Calculated properties

## amorphous In2O3, one He atom, at one cell's bottleneck, in a ring of 4 In and 4 O atoms, centred 1.68 Å from the nearest atom of the undisturbed glass, closest contact He to O 2.03 Å, at the transition state
r2SCAN+rVV10 results
remark: a learned potential made the glass; a lower path may be missing
ω$_{harm}$ of the guest (highest mode, fixed host): 810 cm^-1
2nd highest harmonic frequency of the guest (host atoms fixed): 690 cm^-1

## amorphous Na2Si2O5, one H2 molecule, at one cell's bottleneck, in a ring of 2 Na, 5 Si and 7 O atoms, centred 1.1 Å from the nearest atom of the undisturbed glass, closest contact H to O 2.15 Å, at the transition state
r2SCAN+rVV10 results
remark: a learned potential made the glass; bonds of the glass change; one of the path's saddles is unconfirmed, so the barrier may be too low
ω$_{harm}$ of the guest (highest mode, fixed host): 4390 cm^-1
2nd highest harmonic frequency of the guest (host atoms fixed): 710 cm^-1
3rd highest harmonic frequency of the guest (host atoms fixed): 540 cm^-1
4th highest harmonic frequency of the guest (host atoms fixed): 490 cm^-1
5th highest harmonic frequency of the guest (host atoms fixed): 250 cm^-1